Computed values

formula & space group & case & method & remark & calculated smallest direct gap [eV] & measured \\
\hline
hexagonal SrAgSb & P6$_{3}$mc & lattice parameters set to CaAgSb values & PBE0 & doubtful: the step to a band edge, which was taken from another method's bands, may not hold here & 1.929 & - \\
tetragonal ZnGa$_{2}$SnN$_{4}$ & I$\bar{4}$2m & lattice parameters set to ZnGa$_{2}$GeN$_{4}$ values & LAK & - & 1.897 & - \\
tetragonal CdIn$_{2}$S$_{4}$ & I$\bar{4}$2m & lattice parameters set to CdIn$_{2}$Se$_{4}$ values & DD-RSH-CAM & - & 2.699 & unstrained CdIn2S4 (spinel, Fd-3m): smallest direct gap = 2.62 eV (300 K, allowed transition, optical) \\
monoclinic CaSF$_{6}$ & C2 & - & LMBJ & - & 6.807 & - \\